HfN (space group P63/mmc), (11-20) surface, 7.9 Å film; vdW-DF3-opt2; work function φ 3.9 eV; vs measured: HfN (Fm-3m): work function = 3.7 eV
WSb2S (space group C2/m), (110) surface, 9.4 Å film; GGA-PBEsol; work function φ 4.4 eV
Pt4AgZn5 (space group P4/mmm), (101) surface, 8.4 Å film; r2SCAN+SOC; work function φ 4.5 eV
MgSc2Pd3 (space group P-3m1), (10-10) surface, 7.9 Å film; GGA-PBEsol; work function φ 3.7 eV
MoNbSe3Te (space group Pmn2_1), two-dimensional structure, 3-layer-thick film; r2SCAN+D3(BJ) (remark: doubtful); work function φ 5.6 eV
TiCoNiZn (space group F-43m), (110) surface, 4.1 Å film; GGA-PBEsol; work function φ 4.3 eV
CuPd2Sc(100) surface (space group I4/mmm), t_film = 8.0 Å; r2SCAN+SOC; work function φ 4.0 eV
Ge4MoTi(110) surface (space group F222), t_film = 6.4 Å; GGA-PBEsol; work function φ 4.4 eV
PtAu4Cu5 (space group P4/mmm), (101) surface, 11.0 Å film; GGA-PBEsol; work function φ 5.0 eV
Au5Hf(010) surface (space group Cmmm), t_film = 12.0 Å; HSE06 hybrid DFT; work function φ 5.0 eV
CaRhSn2, film, in (001) orientation,, thickness ≈ 15 Å; HSE06 hybrid DFT; work function φ 4.1 eV
AlHfNiPd(11-20) surface (space group P6_3mc), t_film = 10.4 Å; GGA-PBEsol; work function φ 4.5 eV
Co5Ni2, film, in (001) orientation,, parent-cubic {210} orientation, with a thickness of about 11 Å; GGA-PBEsol; work function φ 4.4 eV
Sc2Ni2Si (space group Immm), (100) surface, 7.8 Å film; DFT-LDA; work function φ 4.2 eV
N4V3W3(110) surface (space group P4mm), t_film = 4.1 Å; rev-vdW-DF2; work function φ 4.0 eV
GeSnTe3, Al incorporated on the Ge sublattice in a sheet, sublattice concentration 1/6; r2SCAN meta-GGA; work function φ 5.0 eV